First-principles data

Formula  Symmetry  Case  Functional  Result  experiment
copper(I) iodide  No. 164  -  vdW-DF-cx  formation enthalpy -0.11 eV/atom  CuI (F-43m): formation enthalpy -67.8 kJ/mol (298.15 K)
CrO2  I-42d  -  r2SCAN+U  formation enthalpy -1.80 eV/atom  CrO2 (P42/mnm): formation enthalpy -596.2 kJ/mol (298 K)
CuCoO(AsO4)  No. 15  -  DFT-r2SCAN  volumetric mass density 5.47 g cm⁻³; formation energy ΔE_cp relative to the most competing phases 69 meV atom⁻¹; E_coh per atom 4.33 eV/atom  -
LiFe6Ge6  No. 191  double counting: fixed, kelvin: 600  PBEsol+DMFT at 600 K with a fixed double counting  magnetic-ion PDOS normalized to the total DOS at the poorer DMFT gap edge (0 when the gap is absent or determined by a wide band) 0.0 %  -